formula, symmetry, method, position of the lowest empty 4f level by r2SCAN+U [eV], position of the highest filled 4f level by r2SCAN+U [eV]
trigonal Eu2TeBr2, P-3m1, "r²SCAN+U, with Eu²⁺ and U = 5 eV", 9.7, -0.6
trigonal Eu2SeF2, P-3m1, "r²SCAN+U, with Eu²⁺ and U = 5 eV", 11.3, 0.8